DFT results

The (Si_B–Va_N) defect complex in zinc-blende BN (net charge 0, S = 1 spin state, roughly trigonal (C_3v)) was studied in r2SCAN on HSE06 geometries (remark: such values missed their lab check; not corrected for spin contamination), where its electron spin dipole-dipole part of the fine-structure parameter D equals 2335 MHz and its absolute value of the rhombic ZFS parameter E (spin-spin part) equals 0.00 MHz.